Calculated properties

Crystal; Symmetry; System; Method; Result
ZrIrGe; Pnma, No. 62; 193Ir Mössbauer parameters; r²SCAN; Ir IS vs. Ir metal -0.20 mm/s
Ba8IrPt3; R-3m, No. 166; 193Ir Mössbauer parameters; r2SCAN+rVV10; Ir IS vs. Ir metal 3.06 mm/s
TiNbMoIr; F-43m; 193Ir Mössbauer spectrum; r²SCAN; "Ir IS vs. Ir metal 1.55 mm/s; QS(Ir) 0.00 mm/s"
Ca2IrZn7; P-4m2, No. 115; 193Ir Mössbauer parameters; r²SCAN; Ir IS vs. Ir metal 0.17 mm/s
TaNb6Ir; Pm-3; 193Ir Mössbauer spectrum; r²SCAN; "Ir IS vs. Ir metal 1.52 mm/s; QS(Ir) 0.00 mm/s"
Zr2Ir2Sn; P4/mbm, No. 127; 193Ir Mössbauer parameters; r²SCAN; Ir IS vs. Ir metal 1.32 mm/s
Ni8RhIr2; C2/m, No. 12; 193Ir Mössbauer parameters; r²SCAN; Ir IS vs. Ir metal 0.73 mm/s
Ca2Ir2Sn; C2/c, No. 15; 193Ir Mössbauer parameters; r²SCAN; Ir IS vs. Ir metal 1.39 mm/s